Computed values

Q: What does LDA give for Y$_{2}$CuNi$_{3}$Ge$_{4}$ (P$\bar{4}$m2, No. 115)?
A: The density of states within about 0.4 eV of the Fermi energy is 0.466 states/eV per atom.

Q: What does LDA give for a freestanding sheet of InSiS$_{3}$ (P$\bar{3}$1m, No. 162) (thickness of 2 layers)?
A: The EA is 4.73 eV.

Task: estimate the HSE06 result for the (11-20) surface of Sc3Zr (P-6m2) (9.8 Å film).
Answer: work function 3.22 eV

Q: What does AM05 give for neutral interstitial hydrogen (H$_{\mathrm{i}}$) in CsNaPbF$_{6}$ (P312, No. 149) (27-site supercell)?
A: The net μ$_{spin}$ per cell is 1 Bohr magnetons and the maximum spin magnetic moment on a single atom is 0.264 Bohr magnetons.

Task: estimate the r²SCAN result for ordered In$_{0.2}$Ga$_{0.2}$Al$_{0.6}$Sb(11$\bar{2}$0) (R3m, No. 160) (4.4 Å thick layer).
Answer: surface energy γ 0.46 J m⁻²

Task: estimate the PBEsol result for rock-salt strontium polonide.
Answer: calculated band gap 1.41 eV

Q: What does r²SCAN give for the neutral vanadium vacancy (Vac$_{\mathrm{V}}$) (site 2 of 2) in V$_{4}$W$_{3}$ (I4/mmm, No. 139) (35-atom simulation cell, V-rich chemical potentials)?
A: The ΔE$_{f}$ is 3.56 eV.

Task: estimate the HSE06 result for arsenic incorporated on the phosphorus sublattice (As$_{\mathrm{P}}$) (4-fold site) in UCuP$_{2}$ (I4/mmm, No. 139) (12.5% As-doped).
Answer: density of states within about 0.4 eV of the Fermi energy 0.332 states/eV per atom, degree of spin polarisation around E$_{F}$ 47.51 %, net μ$_{spin}$ per cell 8.703 Bohr magnetons and maximum spin magnetic moment on a single atom 1.971 Bohr magnetons

Task: estimate the PBEsol result for Pt4Ni4Ga (I4/mmm).
Answer: density of states within about 0.2 eV of the Fermi energy 1.193 states/eV per atom, degree of spin polarisation around E$_{F}$ -22.22 %, Voigt–Reuss–Hill shear modulus 91.78 GPa, Young's modulus E in the Hill approximation 244.5 GPa, C11 380.5 GPa and C12 150.1 GPa

Task: estimate the r²SCAN result for the neutral cesium self-interstitial (Cs$_{\mathrm{i}}$) in Cs$_{3}$PS$_{3}$ (R3m, No. 160) (56-site supercell).
Answer: net μ$_{spin}$ per cell 1 Bohr magnetons and maximum spin magnetic moment on a single atom 0.231 Bohr magnetons

Task: estimate the r²SCAN result for Zn$_{4}$SnPbTe$_{8}$ (Amm2, No. 38).
Answer: heat of formation -0.36 eV/atom

Q: What does r2SCAN+D4 give for Cs$_{2}$K$_{4}$I$_{5}$Br (Amm2, No. 38)?
A: The heat of formation is -1.89 eV/atom.